Computed values

Formula & Space group & Case & Theory & Energy of formation [eV] \\
\hline
InSb3S2Te4 & P1 & neutral Te vacancy (next to 1 S, 3 Sb and 2 Te), 30-atom cell, from the pure elements & PET-MAD-S 1.6+D3(BJ) (machine-learned potential) & 1.0 \\
Au-Cu-Zn compound AuCu$_{5}$Zn$_{2}$ & Pbam & neutral zinc vacancy, supercell size: 32 atoms, reference: pure elements & DFT-PBEsol & 1.4 \\